HSE06 hybrid DFT predicts that Nb<sub>2</sub>MoO<sub>8</sub> (P2<sub>1</sub>, No. 4) has a computed energy band gap of 3.82 eV.
r²SCANh predicts that Mo4SiO8 (F-43m) has a formation energy of -1.98 eV atom⁻¹.
r2SCAN meta-GGA gives Ag2BeGeO4 (I-4) a magnetization M of 0.00 μB per atom.
r²SCAN+rVV10 predicts that a Ba<sub>4</sub>PdAs<sub>2</sub>(100) slab (Cc, No. 9) (remark: may be polar) has an E<sub>surf</sub> of 0.72 J m-2.
r2SCAN meta-GGA predicts that K2AgAlSb2 (Ibam) has a mass per unit volume of 4.23 g/cm3, a ΔE vs. competing phases of 0 meV atom⁻¹ and a crystal binding energy relative to isolated atoms of 2.68 eV atom⁻¹.
r2SCAN meta-GGA gives YCu3 (Pmmn) (no spin) an average volume per atom of 16.5 Å³/atom.
the RPA on formation and cohesion (on r²SCAN's orbitals) gives D022-TiGa<sub>3</sub> (I4/mmm, No. 139) (remark: from hcp Ti) a formation energy in the random phase approximation of -0.39 eV atom⁻¹.
DFT (PBEsol) predicts that W<sub>3</sub>B<sub>4</sub> (Cmmm, No. 65) has a magnetization M of 0.00 μB per atom.